First-principles data

perovskite-phase SrTiO$_{3}$ with Nd occupying 1 of the Sr sites and Al occupying 1 of the Ti sites in 8 formula units, one special quasirandom structure, stress-free, space group P1, pseudo-cubic axes ordered a ≤ b ≤ c | PBEsol on r2SCAN+rVV10 geometries (remark: not checked against measurements) | mean Born effective charge of Ti along a: 6.79 e | mean Born effective charge of Ti along b: 6.86 e | mean Born effective charge of Ti along c: 6.87 e | mean Born effective charge of Al along a: 3.99 e | mean Born effective charge of Al along b: 3.94 e | mean Born effective charge of Al along c: 3.94 e
perovskite SrTiO3 with 4 Nd for Sr and 4 Al for Ti in 8 formula units, one quasi-random cell, stress-free, space group Cc, pseudocubic axes a ≤ b ≤ c | PBEsol on r2SCAN+rVV10 geometries (remark: not checked against measurements) | mean Born effective charge of Ti along a: 5.92 e | mean Born effective charge of Ti along b: 6.16 e | mean Born effective charge of Ti along c: 6.16 e | mean Born effective charge of Al along a: 3.39 e | mean Born effective charge of Al along b: 3.39 e | mean Born effective charge of Al along c: 3.39 e
perovskite-phase CaTiO$_{3}$ with Nd occupying 3 of the Ca sites and Al occupying 3 of the Ti sites in 8 formula units, one special quasirandom structure, stress-free, space group P1, pseudo-cubic axes ordered a ≤ b ≤ c | PBEsol on r2SCAN+rVV10 geometries (remark: not checked against measurements) | mean Born effective charge of Ti along a: 6.34 e | mean Born effective charge of Ti along b: 6.42 e | mean Born effective charge of Ti along c: 5.71 e | mean Born effective charge of Al along a: 3.26 e | mean Born effective charge of Al along b: 3.24 e | mean Born effective charge of Al along c: 3.80 e
(001)-stacked superlattice of perovskite-structured SrTiO$_{3}$ and LaScO$_{3}$, 1/1 layers, relaxed at zero stress, Pc, referred to pseudocubic axes, a ≤ b | PBEsol on r2SCAN+rVV10 geometries (remark: not checked against measurements) | mean Born effective charge of Ti along a: 6.00 e | mean Born effective charge of Ti along b: 6.00 e | mean Born effective charge of Ti along c: 5.77 e | mean Born effective charge of Sc along a: 4.17 e | mean Born effective charge of Sc along b: 4.17 e | mean Born effective charge of Sc along c: 4.60 e